DFT results

With LAK with a full core hole on r2SCAN geometries, we obtain for an O atom (neighbours Ga at 1.82 Å (which has 5 O), Ga at 1.85 Å (4 O), In at 2.30 Å (6 O), In at 2.62 Å (6 O)) in InGaZnO₄ (amorphous, quench rate = 270 K/ps) (defect-free, quenched sample 2, 1 eV broadening, energy scale calibrated to ZnO's measured peak) (remark: not checked against measurements; a learned potential made the glass) a peak cross-section of the O K-edge absorption (the only peak) of 1.00 Mb.